- monoclinic Cd3Zn3Te4Se2 (Cm): Stillinger-Weber (force field) Debye temperature derived from elastic moduli 225.2 K
- monoclinic Bi2Sb2S2TeSe3 (Cm): rev-vdW-DF2 (remark: doubtful) orientationally averaged effective hole mass (harmonic average) 0.758 m0
- tetragonal Sc-Ir-In compound ScIr2In (P4/mmm), Ag substitutional on Ir, 1 in 16: r²SCAN lattice parameter a 4.329 Å, c 3.558 Å, average of the 12 shortest interatomic distances from the doping site 2.920 Å, lattice volume change on a per-atom basis 0.995 %
- orthorhombic Zr4V8W4CN7 (Fmm2): r²SCAN DOS within ~0.4 eV of EF 0.462 states/eV per atom, enthalpy of mixing ΔH_mix from the Pmma end members ZrV2WN2 and ZrV2WC2 2.014 meV/atom
- tetragonal Ru-Pt compound Ru4Pt3 (I4/mmm), neutral antisite Ru on the Pt sublattice (next to 8 Pt and 4 Ru), 35-atom cell: HSE06 DOS within ~0.4 eV of EF 0.704 states/eV per atom
- ZrReS4 (zirconium rhenium sulfide), Bi substitutional on Re in a sheet, 1 in 6: HLE17 ionization potential 7.3 eV
- trigonal Pt-Au-Ga compound PtAuGa2 (P-3m1), Ag substitutional on Au, 1 in 9: LDA DOS within ~0.4 eV of EF 0.375 states/eV per atom
- ordered WSe0.5Te1.5, Mo substitutional on W (next to 2 Se and 4 Te) in a sheet, 1 in 12: r²SCAN substitutional energy -0.6 eV